DFT results

r2SCAN on PBEsol geometries gives randomly placed Si atoms on Mo sites in MoSi2 (space group No. 139) (concentration 10% on the molybdenum sublattice, 3.2 per 100 sites overall) an approximate Mo share of the projected DOS at the Fermi level of 68 % and an approximate Si share of the projected DOS at the Fermi level of 32 %.